First-principles data

clean (001) surface of germanium with 2×1 periodicity, reaction SiH3CH3(g) → SiH2CH3* + H* (dissociative adsorption; SiH2CH3 goes to the Sn atom and H to the Ge atom) at neighbouring atoms of two dimers in one row (bare Ge and bare Sn), 2.56 nm² cell by r²SCAN+rVV10 => length of the new Si-Sn bond in the product 2.58 Å, length of the new H-Ge bond in the product 1.55 Å